Computed values

| Crystal | Space group | System | Method | Remark | Result |
|---|---|---|---|---|---|
| TiNiSi2 | P4/mmm | neutral V_Ti center, 32-atom cell | DFT-PBEsol | - | density of electronic states g(E) within roughly 0.4 eV on either side of the Fermi level 0.510 states/eV per atom |
| TaSi5Ge6 | P-4m2 | - | DFT (LDA) | - | density of electronic states g(E) within roughly 0.4 eV on either side of the Fermi level 0.335 states/eV per atom |
| ordered Sn0.75Si1.25GeC | P3m1 | - | DFT-r2SCAN | - | density of electronic states g(E) within roughly 0.4 eV on either side of the Fermi level 0.133 states/eV per atom |
| TaNb3N4 | P-6m2 | Mo substituting for Ta, 1 in 4 | DFT (LDA) | - | density of electronic states g(E) within roughly 0.4 eV on either side of the Fermi level 0.105 states/eV per atom |
| CaIrO3 | Cmcm | N substituting for O (5-fold site), 1 in 18 | DFT-r2SCAN | - | density of electronic states g(E) within roughly 0.4 eV on either side of the Fermi level 0.299 states/eV per atom; spin polarisation of the electronic states near the Fermi level -43.70 %; total spin moment per cell 4.998 Bohr magnetons; maximum local spin moment 0.482 Bohr magnetons |
| V4C3N | Pm-3m | neutral Vac_V center (next to 4 C and 2 N), 32-atom cell | DFT-PBEsol | - | density of electronic states g(E) within roughly 0.4 eV on either side of the Fermi level 0.491 states/eV per atom |
| Hf2CN | P4/mmm | H_N center, 1 in 8 | DFT-PBE | - | density of electronic states g(E) within roughly 0.4 eV on either side of the Fermi level 0.238 states/eV per atom |
| TaWMoN3 | P3m1 | Cl_N center (next to 3 Mo and 3 W), 1 in 12 | DFT (LDA) | - | density of electronic states g(E) within roughly 0.4 eV on either side of the Fermi level 0.345 states/eV per atom |
| ReMoS2Se2 | C2/m | - | PBE+D3(BJ) | - | density of electronic states g(E) within roughly 0.4 eV on either side of the Fermi level 0.406 states/eV per atom |
| pyrite-type NiS2 | Pa-3 | - | DFT-r2SCAN | - | density of electronic states g(E) within roughly 0.4 eV on either side of the Fermi level 0.706 states/eV per atom |
| hexagonal CuS | - | neutral V_S center (5-fold site), 36-atom cell | DFT (LDA) | - | density of electronic states g(E) within roughly 0.4 eV on either side of the Fermi level 0.378 states/eV per atom |
| WMo2ReS8 | Pmm2 | Bi substituting for Mo (site 2 of 2), 1 in 4 | LAK | - | density of electronic states g(E) within roughly 0.4 eV on either side of the Fermi level 0.372 states/eV per atom |
| CsK3 | P4/mmm | - | WC | - | density of electronic states g(E) within roughly 0.4 eV on either side of the Fermi level 0.888 states/eV per atom |
| LaCrAsS | P4/nmm | neutral As_Cr center, 32-atom cell | DFT-PBEsol | - | density of electronic states g(E) within roughly 0.4 eV on either side of the Fermi level 0.349 states/eV per atom; spin polarisation of the electronic states near the Fermi level -4.91 %; total spin moment per cell 5.91 Bohr magnetons; maximum local spin moment 2.910 Bohr magnetons |
| ZrSiO | P4/nmm | - | DFT-r2SCAN | - | density of electronic states g(E) within roughly 0.4 eV on either side of the Fermi level 0.181 states/eV per atom |
| CoTe | P63/mmc | Fe_Co center, 12.5% Fe | DFT (LDA) | doubtful: the average over energy may be far from the value at the Fermi level itself, and can even change the other way | density of electronic states g(E) within roughly 0.4 eV on either side of the Fermi level 0.885 states/eV per atom |